{"compound": "reaction Ru(chd)(CO)3* → Ru(cyclo[CH2CHCHCHCHCH])(CO)3* + H* on Ru(0001) precovered with 7.5 CO per nm²", "system": "1.59 nm² cell, chd: 1,3-cyclohexadiene", "method": "harmonic transition-state theory on optB88-vdW//rev-vdW-DF2", "remark": "the same calculation in rev-vdW-DF2 missed its lab check on clean surfaces' barriers; the barrier may be too high, as the path starts above the reactants' lowest state", "base-10 logarithm of the forward reaction rate constant in s⁻¹ at 200 °C": -1.0, "base-10 logarithm of the forward reaction rate constant in s⁻¹ at 300 °C": 1.6, "base-10 logarithm of the forward reaction rate constant in s⁻¹ at 400 °C": 3.5, "log10 of the reverse rate constant in s⁻¹ at 300 °C, per site at unit coverages": 2.3, "log10 of the reactive sticking probability at 300 °C, assuming no blocking by the layer": 0.0}
{"compound": "step in which adsorbed CHCCHCHCHO and adsorbed O react to give adsorbed CHCCHCHCO and adsorbed OH on Mo(110)", "method": "harmonic transition-state theory on r2SCAN+rVV10//rev-vdW-DF2", "remark": "the same calculation in rev-vdW-DF2 missed its lab check on barriers", "common logarithm of the rate constant of the forward reaction in s⁻¹ per site, at 200 °C and unit coverages": -1.9, "common logarithm of the rate constant of the forward reaction in s⁻¹ per site, at 300 °C and unit coverages": 0.8, "common logarithm of the rate constant of the forward reaction in s⁻¹ per site, at 400 °C and unit coverages": 2.6, "log10 of the reverse rate constant in s⁻¹ at 300 °C, per site at unit coverages": 4.9}
{"compound": "reaction Rh(EtCp)(cod)* → Rh(EtCp)* + cod* on Rh(111)", "system": "cod: 1,5-cyclooctadiene", "method": "harmonic transition-state theory on rev-vdW-DF2", "remark": "this method missed its lab check on barriers; DFT didn't follow the whole path", "base-10 logarithm of the forward reaction rate constant in s⁻¹ at 200 °C": -1.9, "base-10 logarithm of the forward reaction rate constant in s⁻¹ at 300 °C": 0.7, "base-10 logarithm of the forward reaction rate constant in s⁻¹ at 400 °C": 2.6, "log10 of the reverse rate constant in s⁻¹ at 300 °C, per site at unit coverages": -11.4, "log10 of the reactive sticking coefficient at 300 °C": -3.3}